Calculated properties

HSE06 predicts that a pair made of P substituting for N and a Be interstitial in GaN (charge +1, spin 1/2, about Cs symmetry, nucleus: Ga with 4 N at 1.94 to 2.09 Å and 1 Be at 2.40 Å, 2.4 Å from the atom with the most spin, mean of 2 alike) (remark: this charge is never the stable one; the isotropic part lacks core polarization) has a gallium-69 contact hyperfine constant of 11.9 MHz and a Ga-69 dipolar hyperfine constant A_dip (A∥ = A_iso + 2A_dip) of 17.1 MHz. RPBE//rev-vdW-DF2 predicts that MoCl5 on Si-terminated tetragonal MoSi2(112) with 6.5 CH3 nm⁻² preadsorbed (lateral cell area: 1.24 nm²) (remark: the layer has a lower arrangement that the search missed; may include a further rebuilding of the surface; a rough estimate, and no saddle; the path's top lies elsewhere) has an E_barrier for adlayer penetration, from the gas phase of 2.62 eV. r2SCAN gives an O atom (bonded to 1 Ga and 3 Zn; 2.90 Å from the defect) at an O vacancy holding one H (charge +1; as H on metal; the missing O was bonded to 2 In and 1 Ga; nearest metals Ga at 1.8 Å, In at 2.5 Å, In at 2.5 Å, Zn at 3.2 Å and In at 3.6 Å) in amorphous In-Ga-Zn-O (In:Ga:Zn = 5:1:6) (remark: not checked against measurements; a learned potential made the glass; without the cell's charged background, about 0.2 eV higher per unit of positive charge; with the core hole its sign may differ) an initial-state O 1s core-level binding energy shift relative to the O average in the defect-free film of 0.64 eV and an initial-state O 1s core-level binding energy shift relative to the same atom in the defect-free structure of 0.00 eV. LAK on r²SCAN geometries predicts that an O atom (bonded to 3 In and 1 Ga; 3.68 Å from the defect) at interstitial H (charge -1; as H on metal; nearest metals Ga at 1.9 Å, In at 1.9 Å, Ga at 3.0 Å, Ga at 3.2 Å and Ga at 3.3 Å) in amorphous In-Ga-Zn oxide (In:Ga:Zn = 2:3:1) (remark: such values missed their lab check; a learned potential made the glass; usually not the lowest form at this charge; the sign means little, as η is near 1) has a ¹⁷O NMR quadrupolar coupling parameter C_Q of -3.32 MHz. r2SCAN predicts that an O atom (bonded to 1 Ga and 2 Zn; 3.04 Å from the defect) at interstitial H (charge -1; as a hydroxyl; nearest metals Zn at 2.4 Å, Zn at 2.4 Å, Zn at 2.4 Å, Zn at 2.7 Å and Ga at 2.9 Å) in amorphous gallium zinc oxide with an atomic Ga:Zn ratio of 1:2 (remark: such values missed their lab check; a learned potential made the glass; it may ionize in a larger cell; metals trap two of the electrons, and in HSE06 such forms are almost never as stable as charge +1; includes a lasting rearrangement of the glass) has a ¹⁷O NMR quadrupolar coupling parameter C_Q of 5.45 MHz and an asymmetry ηQ of the quadrupole coupling tensor of 0.18. harmonic transition-state theory on optB88-vdW//rev-vdW-DF2 predicts that the conversion of Ru(acac)2(CO)2* to co-adsorbed Ru(acac)(CO)2* and acac* on Ru(10-15) covered beforehand with 8.9 H per nm² (1.69 nm² cell, acac: acetylacetonate) (remark: the same calculation in rev-vdW-DF2 missed its lab check on clean surfaces' barriers; the barrier may be too high, as the path starts above the reactants' lowest state; DFT didn't follow the whole path; may be too fast, as any rise to the separated fragments isn't counted) has a log10 of the forward rate constant in s⁻¹ at 200 °C of 6.2, a log10 of the forward rate constant in s⁻¹ at 300 °C of 7.3 and a log10 of the forward rate constant in s⁻¹ at 400 °C of 8.1. PBEsol on r²SCAN geometries predicts that vacancy-assisted Rh migration in HfN (Fm-3m, cubic) (substitutional on the N site, paired with V_N) (remark: not checked against measurements) has a vacancy–solute binding energy, positive for attraction of 0.05 eV. r²SCAN on HSE06 geometries predicts that Re substituting for Si in α-quartz O2Si (charge +2, spin 1/2, about C2 symmetry, nucleus: Si with 4 O at 1.58 to 1.72 Å, 3.27 Å from the atom with the most spin, mean of 2 alike) (remark: the isotropic part lacks core polarization) has an isotropic HFCC of ²⁹Si of -12.0 MHz and an anisotropic HF interaction constant b for ²⁹Si (defined by A∥ = a + 2b) of -1.51 MHz. r²SCAN+rVV10 gives the SnSSe-over-SnSe2 heterostructure (Se-Sn-S upward) with a top-layer displacement of 5/12 along the long cell diagonal relative to AbC CaB stacking (sites lettered from the bottom, anions upper-case, strained to a shared lattice, AbC AbC at 1/3) (remark: not checked against measurements) a total energy referenced to the AbC AbC stacking order of 10.98 meV per unit cell, an interlayer spacing d (between the facing atomic planes) of 3.226 Å and an electrostatic potential step Δφ across the slab (vacuum above minus below) of -300.6 mV. LAK on r²SCAN geometries gives an H atom (of a hydroxyl; nearest O at 0.988 and 2.84 Å; its O has Ga at 1.87 Å (which has 4 O), Ga at 1.91 Å (4 O); H at 1.53 Å) at two interstitial H from a split H2 (charge 0; as one H on metal and a hydroxyl; the metals nearest to either H are Ga at 1.6 Å, Ga at 2.4 Å, Ga at 2.5 Å, Zn at 2.8 Å and Ga at 3.0 Å) in amorphous gallium zinc oxide with an atomic Ga:Zn ratio of 5:1 (remark: such values missed their lab check, which had only other elements; a learned potential made the glass) a ²H quadrupolar coupling constant (C_Q) of 0.232 MHz and an asymmetry ηQ of the quadrupole coupling tensor of 0.12. LAK ΔSCF on r²SCAN geometries gives a Ti atom (bonded to 5 N at 2.08 to 2.17 Å and 1 O at 2.09 Å; bonded to the added O; 4.4 Å into the electrode from the electrode's other outer plane) at interstitial O (2.4 Å into the electrode from the electrode's outer plane) in a stack of monoclinic HfO2(010) sandwiched between TiN(001) electrodes with an excess of 7.5 O atoms/nm² (remark: atoms' shifts narrowly missed their lab check; one small model of the interface; includes a wider rearrangement of the stack) a Ti 2p CLS vs. the same atom with the defect absent of 0.13 eV. HISS predicts that an interface-adjacent O vacancy for o-Hf0.5Zr0.5O2(100) on a-Al2O3 (d = 0.1 Å from interface 2 into a-Al2O3, first shell 2 Al / 1 Hf / 1 Zr) (remark: one site in one model; shallow levels aren't counted; a lower structure may be missing; a broken-symmetry spin state) has a stable charge state with the Fermi level at the VBM of orthorhombic Hf0.5Zr0.5O2 of 2 e and an equilibrium defect charge state for EF at the orthorhombic Hf0.5Zr0.5O2 CBM of -2 e. PBEsol gives the band of the Si-N stretch of NH2 bonded to Si (mixed with the motion of the slab's own bonds; 2 modes per cell) at the reacting site after the step N-H* + RuCp2 → N-Ru(C5H5)* + CpH on β-Si3N4(0001) with 6.0 NH2/nm² and 6.0 NH/nm² (A_cell = 1.5 nm²) (remark: not checked against measurements; the product may have lower forms; rough, from few k-points) an infrared band strength per cell, summed over the two in-plane axes of 190 km/mol. DLPNO-CCSD(T)/CBS//B3LYP-D4 plus ωB97M-V/SMD solvation gives the aqueous cleavage of the Si-O bond of Si(OH)2F-OSiH3 (a cluster model of SiO2) by HF (1 further explicit water, etchant at 1 mol/L, associative path) (remark: this method missed its lab check) a G_rel of the reactant complex (RC) at 25 °C, with the infinitely separated reactants set to zero of 23.1 kJ/mol, a G_rel of the 1st TS (Si–F formation with 2-fold H transfer, 25 °C, separated reactants as reference) of 65.8 kJ/mol, a G(first intermediate, adduct) − G(separated reactants) at 25 °C of 20.4 kJ/mol, a free energy of the second transition state (2 hydrogen transfers) with respect to the isolated reactants at 25 °C of 65.2 kJ/mol, a second-intermediate free energy referenced to the free reactants (adduct, 25 °C) of 38.1 kJ/mol and a Gibbs free energy of the product complex relative to the separated reactants at 25 °C of 9.9 kJ/mol. LC-ωPBE-D3(BJ)/SMD//B3LYP-D4 gives the aqueous cleavage of the Si-O bond of Si(OSi(OH)3)F2-OSi(OH)3 (a cluster model of SiO2) by acid hydrolysis with H3O⁺ (3 extra explicit H2O, [etchant] = 1 M, associative pathway) (remark: this method missed its lab check; probably too high, as the hydronium must stay beside the bond) an Int3 adduct free energy vs. free reactants (25 °C) of 73.1 kJ/mol, a ΔG_TS4 relative to the sum of the isolated reactants (Si-O scission, T = 25 °C) of 78.1 kJ/mol and a Gibbs free energy of the product complex relative to the separated reactants at 25 °C of 54.4 kJ/mol. r²SCAN on r²SCAN+rVV10 geometries gives the reaction Si-CH3 + CH3OH → Si-OCH3 + CH4 of one molecule with one Si-CH3 bond in non-crystalline SiC hydrogenated to 42 at.% H (cell formula Si40C44H60) (at a representative 1.89 Å Si–C bond, with the attacked Si coordinated by 4 C, and the leaving C by 3 H and 1 Si at 111°, 111° and 112° to that bond) (remark: the same calculation in r2SCAN+rVV10 missed its lab check on reaction energies; the glass is a bond-switching model) an energy change on reaction (starting from the free gas and the empty glass, by-product lost to the gas phase, negative if energetically favoured) of -1.09 eV. BEEF-vdW on rev-vdW-DF2 geometries predicts that an ordered monolayer of the amine C10H6F17N (R-NH2 → RNH2*, R = 1H,1H,2H,2H-perfluorodecyl) on bare tetragonal SrTiO3(001), TiO2-ended (2-molecule cell, 2.2 molecules/nm²) (remark: this kind of calculation missed its lab check; such changes were mostly too negative) has a coating-induced vacuum level shift without band bending of -0.97 eV. r2SCAN predicts that the recoil ejection of N from the surface of bare cubic TaN(100) (kick 25° from the outward normal at a random open azimuth to the outermost N, which has 5 N-Ta bonds to the surface, 0.77 nm² cell at 0 K) (remark: not checked against measurements; r2SCAN probably overstates the slab's magnetism) has an energy cost of removing a neutral nitrogen atom with all atomic positions fixed of 7.42 eV. r2SCAN gives a pair made of F substituting for C and the C vacancy in 4H-CSi (4H polytype, charge +2, C1 symmetry, atom: the defect's F, with 2 Si as neighbours) an on-site force constant along the stiffest axis (all other atoms fixed) of 6.70 eV/Å², an on-site IFC (intermediate axis, other atoms fixed) of 5.17 eV/Å² and a self-force constant along the softest principal axis with the rest of the lattice frozen of 4.15 eV/Å². HSE06 gives Tc substituting for Zr in monoclinic O2Zr (net magnetization 2 μB (q = +1), 3 μB (q = 0)) (remark: the host also self-traps holes; such values missed their lab check) an emission linewidth at 0 K for hole capture by the 0 charge state of 0.45 eV. TASK predicts that an O vacancy near the interface of SiO2 on Si0.5Ge0.5(001) at its own lattice constant (0.0 Å into the a-SiO2 from interface 1) (remark: one site in one model; one charge is only metastable; the same calculation in HSE06 missed its lab check) has an ε(0/-1) − E_VBM, Si0.5Ge0.5 of 3.55 eV, an ε(0/-2) − E_VBM, Si0.5Ge0.5 of 2.40 eV and an ε(-1/-2) − E_VBM, Si0.5Ge0.5 of 1.25 eV. binary-encounter-Bethe (BEB) theory on G0W0 levels//ωB97X-D3(BJ) gives gaseous Rh(CO)3 (name: tricarbonylrhodium) (remark: not checked against measurements) a total cross section for ionization by electron impact at 8 eV of 0.0291 Å², a total cross section for ionization by electron impact at 10 eV of 0.520 Å², a total cross section for ionization by electron impact at 12 eV of 1.45 Å², a total cross section for ionization by electron impact at 15 eV of 2.72 Å², a total cross section for ionization by electron impact at 20 eV of 5.42 Å² and a total cross section for ionization by electron impact at 30 eV of 9.98 Å². RPBE//r²SCAN+rVV10 predicts that the reaction CBr4(g) → CBr3* + Br* (dissociative adsorption; CBr3 goes to the In atom and Br to the N atom) at two bonded surface atoms (bare In and bare N) on clean InN(10-10) surface (lateral cell area of 1.61 nm²) (remark: not checked against measurements) has an E_ads of the unreacted molecule (negative = bound) of -0.15 eV and an energy of the product relative to the separated reactants of -0.57 eV. harmonic transition-state theory on r²SCAN+rVV10//rev-vdW-DF2 gives the elementary step HCHO* → HCO* + H* on O-covered Mo(110) with 10.7 preadsorbed O atoms per nm² (lateral cell area: 1.12 nm²) (remark: the same calculation in rev-vdW-DF2 missed its lab check on clean surfaces' barriers; the layer has a lower arrangement that the search missed) a log10 of the forward rate constant in s⁻¹ at 200 °C of 4.9, a log10 of the forward rate constant in s⁻¹ at 300 °C of 6.4 and a log10 of the forward rate constant in s⁻¹ at 400 °C of 7.4. ωB97X-D3(BJ) gives the reactant complex (RC) for WBr5 + HN(CH3)2 → W(N(CH3)2)Br4 + HBr (protolysis, gas phase) (doublet spin state) a r(H–Br) for the bond made in the reaction of 2.74 Å and a MBO of the H–Br bond that forms in the reaction of 0.00. LDA on r²SCAN+rVV10 geometries predicts that a zero-bias junction of w-Al0.75Y0.25N(0001) with Ta-terminated TaC(111) on both sides (8-cation-layer film, minority cations ordered in zigzag chains, NaCl-type TaC electrodes strained to the film's lattice, monodomain, sharp interfaces) (remark: the same calculation in HSE06 missed its lab check; the electrode is strained by up to 6.2%) has an electron barrier Φe at the interface with negative bound polarization charge of 0.70 eV, a Φn (P pointing toward the interface) of 0.95 eV, a hole barrier Φh at the interface with negative bound polarization charge of 2.09 eV and a hole barrier Φh at the interface with positive bound polarization charge of 1.84 eV. r²SCAN ΔSCF gives an O atom (neighbours Ga at 1.90 Å (which has 4 O), Ga at 1.92 Å (4 O), In at 2.08 Å (4 O); 2.44 Å from the defect) at an O vacancy (charge 0; the missing O was bonded to 3 Ga; nearest metals Ga at 1.4 Å, Ga at 1.7 Å, Ga at 2.0 Å, Ga at 3.3 Å and Ga at 3.7 Å) in amorphous In-Ga-Zn-O (In:Ga:Zn = 1:4:1) (remark: not checked against measurements; a learned potential made the glass; includes a lasting rearrangement of the glass) an O 1s core-level shift (CLS) from the mean O binding energy in the pristine film of 0.58 eV. r²SCAN on HSE06 geometries gives a pair made of Si substituting for Ga and Zn substituting for Ga in monoclinic Ga2O3 (charge +1, spin 1/2, on the Ga site with 4 O at a mean 1.84 Å and the Ga site with 4 O at a mean 1.84 Å, about C1 symmetry, nucleus: O with 3 Ga at 1.87 to 2.01 Å, 2.4 Å from the atom with the most spin) a CQ(¹⁷O) of 1.16 MHz and a spin density integrated over the atom's Voronoi cell of 0.243 electrons. r²SCAN+rVV10 predicts that O-adsorbed diamond(100) (θ = 7.9 O/nm², clean starting surface: 2×1, symmetric dimers) (A = 1.01 nm² per surface cell) (remark: a rebuilt layer, which a real surface needn't reach; from a provisional projection; r2SCAN+rVV10's magnetism here may be an artefact) has an average O–C ICOHP of added O bonded to 2 C of -11.49 eV. PBE0-D3(BJ)//ωB97X-D3(BJ) gives an intermediate of the gas-phase ligand exchange YCl3 + Al(C2H5)3 → Y(C2H5)Cl2 + Al(C2H5)2Cl (singlet, with both the old and the new bonds) (remark: not checked against measurements) a H(298 K) − ΣH(free reactants, 298 K) of -150.7 kJ/mol. rev-vdW-DF2//r²SCAN+rVV10 gives the ligand transfer F* + TiCl4 → Cl* + TiFCl3, which hands Cl to a top Al atom (originally bonded to 2 O and 2 F; already with 2 Cl in place of as many F) on F-terminated α-Al2O3(0001) (10.2 F/nm²) (A = 1.37 nm² per surface cell) (remark: not checked against measurements; the starting surface has a lower form) an adsorption energy E_ads prior to reaction, with negative values for exothermic adsorption of -0.64 eV. PBEsol ΔSCF on r²SCAN+rVV10 geometries predicts that a surface Ta atom (bonded to H and 10 Ta, and to C and N of the adsorbate; 0.1 Å above the adsorbate-free surface's top heavy atom) beside reacted SiMe2(NMe2)2 (split into C4H12NSi (on Ta), C2H5N (on Ta) and H (on Ta)) on clean Ta(110) surface (θ = 0.81 nm⁻²) (remark: its lab check passed, but had no case like this; other products may be lower) has a Ta 4f7/2 BE (vs. EF, one-point calibration to experiment) of 22.15 eV and a Ta 4f7/2 chemical shift referenced to the substrate's own Ta 4f7/2 line of 0.58 eV.